Calculated properties

When YVCu2Te4 (P2/m) is calculated with GGA-PBEsol, the ΔEf is -0.45 eV atom⁻¹.
When In4Al4P3As5 (#8) is calculated with r2SCAN meta-GGA, the ΔEf is -0.52 eV atom⁻¹.
When Sr3Mg2As4 (#12) is calculated with HSE06 hybrid DFT, the ΔEf is -1.11 eV atom⁻¹.
We ran PET-OMat-S (machine-learned potential) on Au2In2PdSb (#160) and found that its ΔEf is -0.16 eV atom⁻¹.
We ran r2SCAN meta-GGA on HfNb2N (#129) and found that its ΔEf is -0.90 eV atom⁻¹.
We ran r2SCAN meta-GGA on CaIrPd (Imma) and found that its ΔEf is -0.58 eV atom⁻¹.
We ran GGA-PBEsol on GaIn2AlN4 (#65) and found that its ΔEf is -0.15 eV atom⁻¹.
When InAsSb2Se2Te4 (#6) is calculated with DFT-LDA (remark: doubtful: it includes the strain energy of another functional's geometry), the ΔEf is -0.14 eV atom⁻¹.
When MgAgVO4 (#82) is calculated with HSE06 hybrid DFT, the ΔEf is -2.11 eV atom⁻¹.
We ran HSE06 hybrid DFT on TiMnTe4 (P-3m1) (remark: doubtful: it includes the strain energy of another functional's geometry) and found that its ΔEf is -0.56 eV atom⁻¹.
We ran RPA@PBEsol on TaVSiC3 (P3m1) (remark: doubtful: it includes the strain energy of another functional's geometry) and found that its ΔEf is 0.06 eV atom⁻¹.
We ran r2SCAN meta-GGA on V7Cr (#115) and found that its ΔEf is 0.08 eV atom⁻¹.
We ran r2SCAN meta-GGA on Zr2CAs (#160) and found that its ΔEf is -1.12 eV atom⁻¹.
When La2CuZnSi2 (#187) is calculated with HSE06 hybrid DFT (remark: doubtful: it includes the strain energy of another functional's geometry), the ΔEf is -0.69 eV atom⁻¹.
We ran PET-OMat-S (machine-learned potential) on LaHf2In3 (#123) and found that its ΔEf is -0.17 eV atom⁻¹.
When RhAl7 (#123) is calculated with HSE06 hybrid DFT, the ΔEf is -0.31 eV atom⁻¹.
When Mg2SiSe4 (#227) is calculated with OFR2, the ΔEf is -0.84 eV atom⁻¹.
When Mg2Sn4BiAs3 (Cm) is calculated with GGA-PBEsol, the ΔEf is -0.10 eV atom⁻¹.
When Sr2AlAsO6 (Fm-3m) is calculated with GGA-PBEsol, the ΔEf is -2.54 eV atom⁻¹.
When Ru3Zn (Pmmm) is calculated with SevenNet-0 (machine-learned potential), the ΔEf is 0.09 eV atom⁻¹.
When ScPt2 (I4/mmm) is calculated with HSE06 hybrid DFT (remark: doubtful: it includes the strain energy of another functional's geometry), the ΔEf is -1.06 eV atom⁻¹.
We ran r2SCAN+D3(BJ) on Al4TeSeS2 (#160) and found that its ΔEf is -0.78 eV atom⁻¹.
We ran SOGGA on BeCd3ZnTe5 (R3m) and found that its ΔEf is -0.27 eV atom⁻¹.
When BaRhInSn (#160) is calculated with PET-OMat-S (machine-learned potential), the ΔEf is -0.46 eV atom⁻¹.
We ran AM05 on Cu2IrZn (#123) (remark: doubtful: it includes the strain energy of another functional's geometry) and found that its ΔEf is -0.07 eV atom⁻¹.
We ran MS0 on Rb2SnHg2Te4 (C2/m) and found that its ΔEf is -0.57 eV atom⁻¹.
When Al4AsBi3 (#215) is calculated with r2SCAN meta-GGA, the ΔEf is -0.12 eV atom⁻¹.
We ran HSE06 hybrid DFT on TaNb3C2Sb2 (#156) and found that its ΔEf is -0.52 eV atom⁻¹.
When TaAuCo (P63/mmc) is calculated with optB88-vdW, the ΔEf is -0.03 eV atom⁻¹.
When K2HfF4Br2 (#12) is calculated with DFT-LDA (remark: doubtful: it includes the strain energy of another functional's geometry), the ΔEf is -3.08 eV atom⁻¹.
When MgScGa (#194) is calculated with HSE06 hybrid DFT, the ΔEf is -0.48 eV atom⁻¹.
When HfIn2Zn (#119) is calculated with HSE06 hybrid DFT, the ΔEf is -0.07 eV atom⁻¹.